Computed values

| Crystal | Case | Functional | Remark | Result |
|---|---|---|---|---|
| elemental silicon (Si) | substitutional gold atom adjacent to interstitial hydrogen, q = 0, S = 1, approx. Cs point group | r2SCAN on HSE06 geometries | the ground state is unsure | net spin on all the Au atoms 0.29 electrons; net spin on all the H atoms 0.05 electrons; net spin on all the Si atoms 1.67 electrons |
| V_O near the SiO2/4H-SiC interface, polar (0001) and (000-1) faces | d = 0.9 Å into a-SiO2 from interface 1, 4H-SiC(0001) Si face / a-SiO2, 2 Si nearest neighbors | hybrid DFT (HSE06) | one site in one model; this method missed its lab check | transition level above valence band of 4H-SiC (+2/0) 0.35 eV; transition level below conduction band of 4H-SiC (+2/0) 2.79 eV; transition level above valence band of amorphous SiO2 (+2/0) 2.57 eV; transition level below conduction band of amorphous SiO2 (+2/0) 4.90 eV |